DFT results

formula  symmetry  theory  bulk modulus [GPa]
La2 O4 Te1 Th1  P4/mmm  r²SCAN  98
MnFeCo2  Fm-3m  r²SCAN  200
Nb1 O6 Sr3  P21/c  r²SCAN  105
Ag1 Cu1 Ge1 Hg1 S4  I-4  r²SCAN  69
cesium tungstate (Cs2WO4)  Pnma  r2SCAN+rVV10  26
Ba2 O13 Ti6  C2/m  r²SCAN  142
spinel LiV2O4  -  r²SCAN  151
Al1 O6 Sc3  R-3  r²SCAN  194
Cu3SiTe4  I-42m  r²SCAN  60
Al2 C3 Zr5  R-3m  r²SCAN  142
Cr1 F48 Ga8 Ta7  P1  r²SCAN  12
wurtzstannite copper zinc silicon selenide  -  r²SCAN  71
layered perovskite Sr2MoO4  -  r2SCAN+rVV10  149
Ba3(AsO4)2  R-3m  r2SCAN+rVV10  84
B2 Hf3 Ir5  P4/mbm  PBEsol  275
Se3 Zr2  C2/m  r²SCAN  71